DFT results

- tetragonal LaCoGe in I4_1md, tetragonal: DFT-r2SCAN modulus of elasticity in shear 38 GPa, Young's modulus E 97 GPa